First-principles data

compound  space group  theory  result
orthorhombic Ta2BaSe4  Pbcn  r²SCAN+rVV10  density 7.78 g/cm³; energy above competing phases 50 meV/atom; cohesive energy 5.54 eV/atom
trigonal Nb3YKCl13  P3  r²SCAN+rVV10  net moment 0.00 μB per atom
monoclinic AlInCl4  P21/c  DFT-r2SCAN  computed band gap 4.47 eV
monoclinic AuSr2O3  C2/m  r²SCAN+rVV10  volume 15.9 Å³ per atom